First-principles data

With r2SCAN+rVV10+SOC, we obtain for vanadium at the Nb position in ReNbS4 (space group #2) (1 in 6) (remark: doubtful: the cells may differ in a second way, such as a distortion that only some of them made, so their differences needn't come from the stated change) a density of states within about 0.4 eV of the Fermi level of 0.294 states/eV per atom. Calculations on the (010) face of FeMnSc2CGe2 (space group #8) (3.7 Å film) with DFT (PBEsol) yield a net moment of 0.46 μB per atom. Calculations on TiZr2C3 (space group #139) with hybrid DFT (HSE06) yield a density of states within about 0.4 eV of the Fermi level of 0.102 states/eV per atom. Calculations on the (110) surface of Ca2Zn3Ge (space group Pmc21) (7.6 Å film) with DFT (r2SCAN) yield a surface energy of 1.17 J/m². Calculations on a neutral Rh vacancy (4-fold site) in MgRh6Si4 (space group P-6m2) (33-atom cell) with DFT (PBEsol) yield a density of states within about 0.4 eV of the Fermi level of 0.361 states/eV per atom. With r2SCAN+D3(BJ), we obtain for a neutral O interstitial in ScHf3N2 (space group P-3m1) (36-atom cell) a density of states within about 0.4 eV of the Fermi level of 0.578 states/eV per atom. With PET-OMat-S (machine-learned potential), we obtain for Ta5TiGe3 (space group #146) a volume of 18.2 Å³ per atom. With DFT (PBEsol), we obtain for the (100) surface of VPt7 (space group I4/mmm) (3.9 Å film) a density of states within about 0.2 eV of the Fermi level of 1.200 states/eV per atom and a largest spin moment on one atom of 0.000 μB. Calculations on In substituting for Al in Mg3GaAlN4 (space group Cc) (1 in 4) with DFT (PBEsol) yield a substitution energy of 3.66 eV. With MACE-MPA-0 (machine-learned potential), we obtain for neutral Cu_Si in Cu4Sc3Si2 (space group #189) (27-atom cell, from the pure elements) a defect formation energy of 1.57 eV. Calculations on CoZrGe (space group #62) with MACE-MPA-0 (machine-learned potential) yield a volume of 15.7 Å³ per atom. With HISS, we obtain for the (11-20) face of Ga3InBP5 (space group #160) (7.6 Å film) a calculated smallest direct gap of 2.191 eV.